Simulation summary

Crystal, Symmetry, Case, Theory, Remark, Isotropic ²⁷Al hyperfine coupling a [MHz], Axial ²⁷Al hyperfine coupling b (A∥ = a + 2b) [MHz]
wurtzite AlN, P63mc, "Mg on Al's site next to a vacancy of Al, charge -1, spin 3/2, about Cs symmetry, nucleus: Al with 4 N at 1.87 to 1.89 Å, 3.74 Å from the atom with the most spin, mean of 2 alike", PBEsol on HSE06 geometries, the isotropic part lacks core polarization, -7.21, 0.33